First-principles data

Crystal & Space group & Case & Theory & Remark & Result & experiment \\
\hline
monoclinic scandium indium nitride (Sc$_3$In$_2$N$_5$) & No. 12 & neutral indium vacancy defect (VIn), periodic cell with 30 atoms & GGA-PBEsol & - & avg. 1NN radial relaxation around the defect (+ outward, − inward) 0.119 Å; displacement d$_{max}$ of the most displaced host atom 0.150 Å & - \\
monoclinic aluminum sulfide (Al$_2$S$_3$) & No. 9 & chlorine substituting for sulfur (ClS) (site 3 of 3), 1 of 18 replaced & r²SCAN & doubtful: it includes the strain energy of another functional's geometry & energy of substitution 1.4 eV & - \\
monoclinic Al$_4$AsP$_2$Sb & No. 8 & - & GGA-PBE & - & V/N 24 Å^3/atom & - \\
tetragonal AlGa$_3$Sb$_2$As$_2$ & No. 115 & beryllium substituting for aluminum (BeAl), 1 of 4 replaced & GGA-PBEsol & - & energy of substitution 0.5 eV & - \\
monoclinic MgAg$_2$GeTeS$_3$ & No. 9 & - & GGA-PBEsol & - & average bond length from S to its 4 closest atoms 2.441 Å; average bond length from Te to its 4 closest atoms 2.727 Å & - \\
BaLaAlO4 & I4mm & neutral Ba vacancy, 35-atom cell & GGA-PBEsol & - & net spin magnetisation per cell 1.972 Bohr magnetons; largest local spin magnetic moment μ$_{spin}$ 0.166 Bohr magnetons & - \\
orthorhombic Co-Pt-Ni compound CoPt$_2$Ni(110) surface & No. 47 & 8.7 Å slab & GGA-PBE & - & magnetization M 0.8 Bohr magnetons per atom & - \\
B1 LaS(001) surface & - & 17.4 Å slab & PET-OMat-S (machine-learned potential) & - & surface energy σ 0.5 J m-2 & - \\
Al2PAs & R3m & Ge substituting for As, 1 in 7 & DFT-LDA & - & energy of substitution 2.0 eV & - \\
tetragonal indium aluminum nitride (InAlN$_2$) & No. 122 & (110) surface, 10.0 Å slab & r²SCAN & - & ionization potential 5.5 eV & - \\
trigonal PbTiS$_2$Se$_2$ & No. 156 & niobium substituting for lead (NbPb), 1 of 4 replaced & DFT-LDA & doubtful: it includes the strain energy of another functional's geometry & energy of substitution -3.4 eV & - \\
monoclinic magnesium zinc oxide (MgZn$_3$O$_4$) & No. 8 & (010) surface, 8.2 Å slab & GGA-PBE & - & ionization potential 5.9 eV & - \\
trigonal MoSiC$_2$ & No. 156 & - & GGA-PBE & - & lattice parameter a 3.117 Å; c-axis length 11.04 Å & - \\
3C-SiC(110) surface & - & 7.7-Å-thick slab passivated with hydrogen & GGA-PBEsol & - & surface energy referenced to the bulk and molecular H$_2$ -0.031 J m-2 & - \\
tetragonal yttrium boride (YB$_4$) & No. 127 & neutral yttrium vacancy defect (VY), yttrium-rich, 40 atoms/cell & GGA-PBEsol & doubtful: it includes the strain energy of another functional's geometry & formation energy 5.1 eV & - \\
NaHF2 & R-3m & - & GGA-PBEsol & - & lattice parameter a 3.487 Å; c-axis length 13.77 Å & a = 3.5 Å (F5_1 type) \\